Calculated properties

transition-state theory on rev-vdW-DF2//r2SCAN+rVV10 (no better than guessing on published processes) gives the initial uptake of HfCl4 after the inhibitor aniline (100 Pa; a full layer wherever it stays) on clean NiAl(110) versus amorphous SiO₂ with a surface OH density of 4.1 per nm² (partial pressure of the precursor: 10 Pa) (remark: this method missed its lab check on sticking probabilities; first steps on ideal surfaces, not a film's selectivity; one patch of a glass that a learned potential made; the limits are for a further step that takes 1 s or no time; the slab has a lower form; this approach missed its lab check on selectivity; uptake on NiAl(110) may be too high) a lower limit of the base-10 logarithm of the rate of uptake on NiAl(110) relative to that on SiO₂ at 150 °C of -23.1, a lower limit of the base-10 logarithm of the rate of uptake on NiAl(110) relative to that on SiO₂ at 250 °C of -7.3, a lower limit of the base-10 logarithm of the rate of uptake on NiAl(110) relative to that on SiO₂ at 350 °C of -8.1, an upper limit of log10 of the uptake rate on NiAl(110) over that on SiO₂ at 150 °C of -16.6, an upper limit of log10 of the uptake rate on NiAl(110) over that on SiO₂ at 250 °C of 0.4 and an upper limit of log10 of the uptake rate on NiAl(110) over that on SiO₂ at 350 °C of 1.0.